At the OFR2 level, a neutral Pt vacancy in Sc2Pt2In (P4/mbm) (30-atom cell) shows an electronic DOS in a window of about ±0.4 eV centered on the Fermi energy of 0.655 states/eV per atom.
According to r²SCAN, ScZr3O (Pm-3m) has an electronic DOS in a window of about ±0.4 eV centered on the Fermi energy of 0.906 states/eV per atom, an arithmetic mean of the Voigt and Reuss shear moduli of 63.13 GPa, a Young's modulus E in the Hill approximation of 161.1 GPa, an elastic stiffness coefficient c$_{11}$ of 184.2 GPa, an elastic stiffness coefficient c$_{12}$ of 87.36 GPa and an elastic stiffness coefficient c$_{44}$ of 75.37 GPa.